formula, space group, functional, formation enthalpy [eV atom⁻¹]
CdIn2SnAs4, I-4, r²SCAN+rVV10, -0.26